First-principles data

r2SCAN meta-GGA run on Ga2InLa4 (#166) finished: volume = 30.5 Å³/atom
r2SCAN meta-GGA run on Cs3K4S4Tl (#6) finished: density = 3.604 g/cm³, mean distance to the nearest neighbour = 3.129 Å, lattice constant a = 8.132 Å, lattice constant b = 5.239 Å, lattice constant c = 9.616 Å, β of the conventional cell = 93.09 °
HSE06 hybrid DFT run on AgInSeTe(11-20) surface (#160), 6.7-Å-thick slab finished: calculated band gap = 1.16 eV
r2SCAN meta-GGA run on Au2Hg2Pt4Zr (#44) finished: density = 17.58 g/cm³, mean distance to the nearest neighbour = 2.799 Å, lattice constant a = 4.339 Å, lattice constant b = 8.527 Å, lattice constant c = 8.510 Å, mean distance from Au to its 12 nearest neighbours = 2.906 Å
BEEF-vdW run on Cu3Ge4La2Mn (#115) finished: density of states within about 0.4 eV of the Fermi level = 0.421 states/eV per atom, spin polarisation near the Fermi level = -6.36 %, largest spin moment on one atom = 3.551 μB
DFT (PBEsol) run on HfMoSb (#139), neutral Mo on the Sb site (MoSb), 30 atoms per supercell finished: density of states within about 0.4 eV of the Fermi level = 0.522 states/eV per atom
HSEsol run on IrLa2Pd(110) surface (#123), 7.6-Å-thick slab finished: work function = 3.04 eV
HSE12 run on BiCaPd, (100)-oriented film, ~11 Å thick, indexed on the ordered crystal's axes finished: density of states within about 0.2 eV of the Fermi level = 0.310 states/eV per atom